Simulation summary

DFT-r2SCAN run on yttrium zirconium arsenide YZrAs2 (space group C2/m) finished: computed band gap = 0.00 eV
DFT (LDA) run on CaMgMoO6Sr (space group F-43m) finished: volume = 11.7 Å³/atom
SCAN run on YAlO3 (space group P21/m) finished: computed band gap = 4.84 eV
r²SCAN+D3(BJ) run on SSe3Ti2 (space group Pm) finished: density = 4.766 g/cm³, mean distance to the nearest neighbour = 2.477 Å, lattice constant a = 5.995 Å, lattice constant b = 3.498 Å, lattice constant c = 6.058 Å, β of the conventional cell = 90.08 °
DFT-HSE06 run on rubidium sodium fluoride RbNa2F3 (space group Immm) finished: computed band gap = 7.66 eV
DFT-r2SCAN run on magnesium cadmium zinc oxide Mg2CdZn2O5 (space group R-3m), under uniaxial strain of +0.75% in the [1-100] direction finished: lattice constant c = 37.77 Å, density = 6.020 g/cm³, mean distance to the nearest neighbour = 2.142 Å, shortest distance from O to its first shell of neighbours = 2.106 Å, longest distance from O to its first shell of neighbours = 2.334 Å, mean transverse strain = -0.203 %
DFT-r2SCAN run on strontium tin oxide SrSnO3 (space group Cmcm) finished: density = 6.381 g/cm³, mean distance to the nearest neighbour = 2.169 Å, lattice constant a = 3.187 Å, lattice constant b = 10.78 Å, lattice constant c = 7.706 Å, mean distance from the Sn site to its 6 nearest neighbours = 2.100 Å [measured: SrSnO3 (orthorhombic, Pnma): density 6.56 g/cm³ (powder, X-ray density)]
DFT-r2SCAN run on hafnium vanadium nitride Hf3VN4 (space group Pmmm) finished: density of states within about 0.2 eV of the Fermi level = 0.233 states/eV per atom, spin polarisation near the Fermi level = -16.22 %, largest spin moment on one atom = 1.966 μB